Computed values

Calculations on Co8Nb3Ta (#160) with PET-OMat-S (machine-learned potential) yield a c44 of 105.5 GPa, a Voigt-Reuss-Hill Poisson ratio ν_VRH of 0.269, a polycrystalline longitudinal sound velocity of 5.921 km s⁻¹, an aggregate shear-wave velocity VS of 3.330 km s⁻¹ and a θD from elastic constants of 473.5 K.
With DFT (PBE), we obtain for YScGaN3 (I4mm) (remark: doubtful) a direction-averaged hole mass mh (harmonic mean) of 0.406 m_0.